[DFT-LDA] Ti-Ir-Al compound Ti6Ir7Al16 [Fm-3m] (remark: doubtful: it includes the strain energy of another functional's geometry): formation energy per atom = -0.8 eV/atom
[PET-OMat-S (machine-learned potential)] V-Ni-Al compound VNi2Al [P4/mmm], (110) slab, t_film = 9.3 Å: specific surface energy = 2.1 J m⁻²
[HSEsol] NiAs-type AlP [P63/mmc], Te substituting for P, 1 in 18: DOS within ~0.4 eV of E_F = 0.050 states/eV per atom
[PET-OMat-S+D3(BJ) (machine-learned potential)] MgAlGaSe2Te2 [C2]: bulk elastic modulus = 33 GPa
[PET-MAD-S 1.6 (machine-learned potential)] indium aluminum nitride (In2AlN3) [I-4m2], (100) slab, t_film = 8.4 Å: specific surface energy = 1.7 J m⁻²
[DFT-LDA] orthorhombic dicobalt silicide(110) slab, t_film = 8.8 Å: DOS within ~0.2 eV of E_F = 1.180 states/eV per atom, spin polarization near E_F = -35.65 %, max. atomic spin moment m_s = 0.974 Bohr magnetons
[HSE] titanium disilicide [P3_212], Mo_Si center, 1-in-18 replacement: DOS within ~0.4 eV of E_F = 0.358 states/eV per atom
[vdW-DF3-opt1] ZrCoBC(100) slab [P4/nmm], t_film = 6.7 Å: electron work function = 4.5 eV
[DFT-LDA] CsMg4PAs2 [P4/mmm], neutral Cs_i center, vs. pure elements, 32 atoms/cell (remark: doubtful: it includes the strain energy of another functional's geometry): E_form = 2.3 eV
[optPBE-vdW] Mg-Hf-Zr-Ni compound Mg2HfZrNi4 [Cmmm] (remark: doubtful: it includes the strain energy of another functional's geometry): energy relative to the composition-weighted average of MgZrNi2 and MgHfNi2 in their P4/mmm forms = 0.705 meV atom⁻¹
[vdW-DF2] Ag2HgSiSe3Te(010) slab [Cm], t_film = 12.5 Å: EA = 4.9 eV
[HSE] Ga2NP [Cm]: theoretical energy band gap = 0.6 eV
[GGA-PBEsol] Fe-Zn compound Fe4Zn3 [I4/mmm], (101) slab, t_film = 8.6 Å: specific surface energy = 2.2 J m⁻²
[r²SCAN+rVV10] Sn4S2OSe3Te2 [Pm]: density ρ = 5.677 g/cm^3, average nearest-neighbor distance = 2.571 Å, cell parameter a = 6.469 Å, b lattice parameter = 3.778 Å, lattice parameter c = 12.53 Å, lattice parameter β (conventional cell) = 90.69 °
[HSE] cadmium(II) telluride, Pt_Cd center, 1-in-16 replacement (remark: doubtful): theoretical max. energy gap near E_F = 0.331 eV, theoretical HOMO-LUMO energy gap ΔE_HL = 0.331 eV, net spin magnetisation per cell = 2 Bohr magnetons, max. atomic spin moment m_s = 0.716 Bohr magnetons; vs lab value: undoped CdTe (F-43m): band gap 1.44 eV (298 K)
[HSE] Mg3ZnO4 [Cm], (010) surface, 4.9 Å film: average nearest-neighbor distance = 1.904 Å, separation of the film's two opposite outermost atomic planes = 3.251 Å, shortest nearest-neighbor distance = 1.872 Å